Calculated properties

[r2SCAN on HSE06 geometries] monoclinic ZrO2 in P21/c, Ru on Zr's site, charge -1, spin 1/2, about C1 symmetry, nucleus: Zr with 7 O at 2.05 to 2.29 Å, 3.33 Å from the atom with the most spin (remark: hardly checked against measurements for such a metal; the isotropic part lacks core polarization; in a test radical the isotropic part was over 25% off the all-electron value): ⁹¹Zr dipolar hyperfine term T (A∥ = a_iso + 2T) = -0.74 MHz
[r2SCAN on HSE06 geometries] HZO (HfZrO4) in #7, scandium–nitrogen complex (Sc_Hf–N_O), polar orthorhombic phase, Hf and Zr in alternate (001) planes, charge +1, spin 1/2, on the O site with 2 Hf and 1 Zr at a mean 2.11 Å, about C1 symmetry, nucleus: Zr with 7 O at 2.04 to 2.44 Å, 3.25 Å from the atom with the most spin (remark: the isotropic part lacks core polarization; in a test radical the isotropic part was over 25% off the all-electron value): ⁹¹Zr dipolar hyperfine term T (A∥ = a_iso + 2T) = -2.13 MHz